{"compound": "Sc2CuAl3", "space_group": "R-3m", "method": "linear response in r2SCAN", "electron-phonon coupling λ": 0.30}
{"compound": "CdSc8S4", "space_group": "I4/m", "method": "linear response in r2SCAN", "electron-phonon coupling λ": 0.39}
{"compound": "InSb4Te7", "space_group": "P-3m1", "method": "linear response in PBEsol", "electron-phonon coupling λ": 0.60}
{"compound": "Sm4IrTl", "space_group": "F-43m", "method": "linear response in r2SCAN", "electron-phonon coupling λ": 0.55}
{"compound": "Zr4AlGe", "space_group": "I422", "method": "linear response in r2SCAN", "electron-phonon coupling λ": 0.39}
{"compound": "SmAuAs2", "space_group": "Pnma", "method": "linear response in r2SCAN", "electron-phonon coupling λ": 0.28}
{"compound": "ScZrN2", "space_group": "P4/mmm", "method": "linear response in r2SCAN", "electron-phonon coupling λ": 0.42}
{"compound": "Ti2GeC MAX phase", "method": "linear response in PBEsol", "electron-phonon coupling λ": 0.33}
{"compound": "Ni2Zn3Si", "space_group": "Fd-3m", "method": "linear response in r2SCAN", "electron-phonon coupling λ": 0.28}
{"compound": "Sc2ZrN2", "space_group": "Immm", "method": "linear response in r2SCAN", "electron-phonon coupling λ": 0.40}
{"compound": "Y3GaSe2", "space_group": "Immm", "method": "linear response in r2SCAN", "electron-phonon coupling λ": 0.15}
{"compound": "Ti3Cu2", "space_group": "I4/mmm", "method": "linear response in r2SCAN", "electron-phonon coupling λ": 2.05}
{"compound": "Zr5Si3N", "space_group": "P6_3/mcm", "method": "linear response in r2SCAN", "electron-phonon coupling λ": 0.45}
{"compound": "AlB2-type yttrium diboride", "method": "linear response in r2SCAN", "electron-phonon coupling λ": 0.41}
{"compound": "As3Se2", "space_group": "R-3m", "method": "linear response in PBEsol", "electron-phonon coupling λ": 0.60}
{"compound": "orthorhombic palladium monogermanide", "method": "linear response in r2SCAN", "electron-phonon coupling λ": 0.317}